Simulation summary

We ran r2SCAN on the (221) surface of ScCu2Al (Fm-3m) and found that its surface energy is 1.7 J/m2.
We ran Boltzmann equation in r2SCAN on thortveitite-type cadmium pyrovanadate and found that its share of the lattice thermal conductivity that is tunnelling between modes at 300 K by the Boltzmann equation in r2SCAN is 16.91 %, its ratio of the best direction's lattice thermal conductivity to the worst's at 300 K by the Boltzmann equation in r2SCAN is 1.33, its lattice thermal conductivity in its worst direction at 300 K by the Boltzmann equation in r2SCAN is 2.16 W/(m K), its mean width of the phonons, as a share of their frequency, at 300 K by the Boltzmann equation in r2SCAN is 5.13 % and its mean lattice thermal conductivity in r2SCAN at 300 K is 2.53 W/(m K).